Simulation summary

Formula & Case & Method & Remark & Result \\
\hline
adsorbate-free CoSi2(111) cut to expose an intact Si-Co-Si sandwich layer & surface Si atom (bonded to 3 Co and 3 Si, and to O of the adsorbate; 0.1 Å below the adsorbate-free surface's top heavy atom) beside intact adsorbed Mo(CO)6, adsorbate coverage of 0.91 per nm² & r2SCAN+rVV10 & at best metastable, as a reacted form is lower & min. Si-Co bond distance 2.21 Å; maximum Si–Co bond length 2.32 Å; lower end of the Si–Si bond-length range 2.50 Å; maximum Si–Si bond length 2.60 Å; Si(surface)-O(adsorbate) bond distance 1.80 Å \\
isolated slab with 8 metal-atom layers built from bulk P42/nmc HfO2 in the (100) orientation & indexing cell: 3.6 × 3.6 × 5.2 Å, adsorbates: none & LDA on r2SCAN+rVV10 geometries & not checked against measurements; the film left that phase as it relaxed, and what it became depends on the search & slab energy in excess of the bulk crystal divided by the total area of both surfaces 1.492 J/m²; energy measured from that of the bulk P21/c monoclinic structure 542.7 meV per cation; abs. face-to-face vacuum-level offset 0.00 eV \\
the gas-phase dissociative ionization e⁻ + CHF2O → HCOF + F⁺ + 2 e⁻ & parent molecule: difluoromethoxy radical & CCSD(T)//ωB97X-D3(BJ) & not checked against measurements & thermochemical threshold Eth(0 K) 18.36 eV \\
InGaZnO4 quenched into the amorphous state at 3 K ps⁻¹ & Zn atom (bonded to 4 O; 1.87 Å from the defect) at an O vacancy (charge 0; the missing O was bonded to 1 Ga and 2 Zn; nearest metals Ga at 1.4 Å, Zn at 1.8 Å, Zn at 1.9 Å, Ga at 2.9 Å and Ga at 3.0 Å) & r²SCAN & not checked against measurements; a learned potential made the glass; with the core hole its sign may differ & Zn 1s XPS binding energy shift (initial-state approximation) referenced to the mean of all Zn sites in the defect-free film 0.40 eV; initial-state chemical shift of the Zn 1s XPS binding energy from the same atom's defect-free value 0.17 eV \\